First-principles data

Crystal & Space group & Theory & Remark & Result \\
\hline
Ba3SrCa2F6 & C2/m & SevenNet-l3i5 (machine-learned potential) & doubtful: it relaxed to a cell whose proportions differ from the given one's by over 8% & polycrystalline shear modulus in the Voigt-Reuss-Hill approximation 10.07 GPa; VRH Young's modulus 27.74 GPa; largest normal-mode wavenumber at the simulation cell's Brillouin-zone center 221.3 1/cm; isotropic Poisson ratio (VRH) 0.378; polycrystalline longitudinal sound velocity 3.903 km/s; polycrystalline transverse sound velocity 1.731 km/s \\
SrPdSb & P63/mmc & PET-OMAD-S (machine-learned potential) & - & polycrystalline shear modulus in the Voigt-Reuss-Hill approximation 19.68 GPa; VRH Young's modulus 52.95 GPa; single-crystal elastic constant C11 112.8 GPa; single-crystal elastic constant C12 85.56 GPa; single-crystal elastic constant C13 30.30 GPa; single-crystal elastic constant C33 57.82 GPa \\
trigonal Au2 Pt3 & P$\bar{3}$m1 & PET-MAD-S 1.6 (machine-learned potential) & - & polycrystalline shear modulus in the Voigt-Reuss-Hill approximation 33.60 GPa; VRH Young's modulus 95.11 GPa; single-crystal elastic constant C11 295.4 GPa; single-crystal elastic constant C12 165.2 GPa; single-crystal elastic constant C13 142.3 GPa; single-crystal elastic constant C33 220.6 GPa \\
orthorhombic Be1 Mg4 Se3 Te2 & Imm2 & MACE-MPA-0 (machine-learned potential) & - & polycrystalline shear modulus in the Voigt-Reuss-Hill approximation 18.41 GPa; VRH Young's modulus 49.04 GPa; isotropic Poisson ratio (VRH) 0.332; polycrystalline longitudinal sound velocity 4.504 km/s; polycrystalline transverse sound velocity 2.261 km/s; θ$_D$^el 249.9 K \\